Simulation summary

[DFT-r2SCAN] amorphous gallium-zinc oxide (5:1 Ga:Zn), Ga atom (bonded to 4 O; 1.99 Å from the defect) at an O vacancy (charge 0; the missing O was bonded to 3 Ga; nearest metals Ga at 1.5 Å, Ga at 1.5 Å, Ga at 2.0 Å, Ga at 3.2 Å and Zn at 3.3 Å) (remark: not checked against measurements; a learned potential made the glass; with the core hole its sign may differ): Ga 1s BE shift (initial state only) vs. mean Ga BE of the defect-free film = -0.18 eV, Ga 1s binding energy shift without final-state effects, relative to the same atom in the absence of the defect = -0.01 eV
[DFT-r2SCAN] amorphous In-Ga oxide (In:Ga = 1:1), Ga atom (bonded to 4 O; 3.02 Å from the defect) at an O vacancy (charge +2; the missing O was bonded to 1 In and 2 Ga; nearest metals Ga at 2.1 Å, In at 2.3 Å, Ga at 2.4 Å, Ga at 3.0 Å and In at 3.5 Å) (remark: not checked against measurements; a learned potential made the glass; without the cell's charged background, about 0.2 eV higher per unit of positive charge; with the core hole its sign may differ): Ga 1s BE shift (initial state only) vs. mean Ga BE of the defect-free film = -0.08 eV, Ga 1s binding energy shift without final-state effects, relative to the same atom in the absence of the defect = 0.01 eV